Simulation summary

At the r2SCAN+rVV10//rev-vdW-DF2 level, the reaction CHCHCHCHCHO* + O* → CHCHCCHCHO* + OH* on Cu(111) (remark: the same calculation in rev-vdW-DF2 missed its lab check) shows a reaction barrier referenced to the separately adsorbed reactants of 0.89 eV. At the RPBE//rev-vdW-DF2 level, TiF₄* + H* → TiF₃* + HF* on TiN(100) (N/Ti termination) (remark: freeing the products takes more than this barrier; a reactant or product has no intact minimum) shows a reaction barrier referenced to the separately adsorbed reactants of 1.95 eV. At the rev-vdW-DF2 level, the reaction Ru(cymene)(chd)* + O* → Ru(cyclo[C(CH(CH3)2)CHCHC(CH2)CHCH])(chd)* + OH* on Ru(0001) (chd: 1,3-cyclohexadiene, cymene: p-cymene) (remark: this method missed its lab check) shows a reaction barrier referenced to the separately adsorbed reactants of 1.37 eV. According to optB88-vdW//rev-vdW-DF2, the RhCl₃* + H* → RhCl₂* + HCl* step on the (111) surface of Rh (remark: the same calculation in rev-vdW-DF2 missed its lab check; only an estimate, as no saddle converged) has a reaction barrier referenced to the separately adsorbed reactants of 1.23 eV. According to optB88-vdW//rev-vdW-DF2, the CCHCHC(O)CHC* + O* → CCHC(O)CHCC* + OH* step on the (110) surface of Mo (remark: the same calculation in rev-vdW-DF2 missed its lab check) has a reaction barrier referenced to the separately adsorbed reactants of 2.05 eV. According to rev-vdW-DF2, the IrCl(CO)₃* + Al* → Ir(CO)₃* + AlCl* step on the (111) surface of Ir (remark: this method missed its lab check) has a reaction barrier referenced to the separately adsorbed reactants of 0.11 eV. At the r2SCAN+rVV10//rev-vdW-DF2 level, the Al(CH₃)₂Cl* + TiI₄* → Al(CH₃)₂ClI* + TiI₃* step on the (110) surface of Al₃Ti with Al termination (remark: the same calculation in rev-vdW-DF2 missed its lab check; an adsorbate has partly split; may include the slab's own magnetism; close to its periodic image, so may depend on the cell's size; only an estimate, as no saddle converged) shows a reaction barrier referenced to the separately adsorbed reactants of 0.02 eV. At the r2SCAN+rVV10//rev-vdW-DF2 level, the step Si₃H₈* + F* → SiH₃SiH₂SiH₂* + HF* on NbSi₂(10-12) with Si termination (remark: the same calculation in rev-vdW-DF2 missed its lab check; a lower path, on which other bonds change too, may exist; only an estimate, as no saddle converged) shows a reaction barrier referenced to the separately adsorbed reactants of 1.84 eV. According to RPBE//rev-vdW-DF2, the TiF₄* + AlH₃* ⟶ AlH₃F* + TiF₃* step at the Al-terminated γ-TiAl (110) slab has a reaction barrier referenced to the separately adsorbed reactants of 0.64 eV. According to optB88-vdW//rev-vdW-DF2, the reaction Ni(CH2CHCH2)(Cp)* + O* → Ni(CH2CHCH)(Cp)* + OH* on Ni(111) (remark: the same calculation in rev-vdW-DF2 missed its lab check) has a reaction barrier referenced to the separately adsorbed reactants of 1.09 eV. According to optB88-vdW//rev-vdW-DF2, the reaction RhCl(PF₃)₂* + AlCl₂* → Rh(PF₃)₂* + AlCl₃* on the Al/Rh-terminated RhAl(110) surface (remark: the same calculation in rev-vdW-DF2 missed its lab check; a lower minimum lies just before the saddle; the top lies below the separated reactants or products) has a reaction barrier referenced to the separately adsorbed reactants of -0.10 eV. At the RPBE//rev-vdW-DF2 level, the reaction Ti(N(CH3)2)2Cl2* + H* → Ti(N(CH3)2)Cl2* + HN(CH3)2* on Si-terminated C54-TiSi2(111) shows a reaction barrier referenced to the separately adsorbed reactants of 1.16 eV. According to rev-vdW-DF2, the reaction AlH₃Cl* + ScCl₂* → AlH₂Cl* + ScHCl₂* on the Al/Sc-terminated Al₃Sc(111) surface (remark: this method missed its lab check; the barrier may be too low, as DFT didn't follow the whole path; a lower minimum lies just before the saddle; the top lies below the separated reactants or products) has a reaction barrier referenced to the separately adsorbed reactants of -0.57 eV. According to optB88-vdW//rev-vdW-DF2, TaF₅* + Al* → TaF₄* + AlF* on Al-terminated Al₃Ta(110) (remark: the same calculation in rev-vdW-DF2 missed its lab check) has a reaction barrier referenced to the separately adsorbed reactants of 0.65 eV. At the optB88-vdW//rev-vdW-DF2 level, the step NH₃* + O* → NH₂* + OH* on TaSi₂(10-12) with Si termination (remark: the same calculation in rev-vdW-DF2 missed its lab check; the surface itself rearranges; the barrier may be too low, as DFT didn't follow the whole path) shows a reaction barrier referenced to the separately adsorbed reactants of 0.89 eV. According to RPBE//rev-vdW-DF2, the reaction SiI* + H* → HI* + Si* on Co/Si-terminated CoSi(100) (remark: the saddle is mainly another motion than the bond's breaking) has a reaction barrier referenced to the separately adsorbed reactants of 1.14 eV. At the rev-vdW-DF2 level, the reaction H2O* + Br* → HBr* + OH* on Si-terminated hexagonal MoSi2(10-11) (remark: this method missed its lab check; the surface itself rearranges) shows a reaction barrier referenced to the separately adsorbed reactants of 0.54 eV. According to rev-vdW-DF2, the conversion of Al(CH₃CH(CH₂)CH₃)2 and RuCl₂(CO)₃ into Al(CH₃CH(CH₂)CH₃)2Cl and RuCl(CO)₃ (all adsorbed) on the aluminum-terminated (100) face of RuAl (remark: this method missed its lab check) has a reaction barrier referenced to the separately adsorbed reactants of 0.58 eV.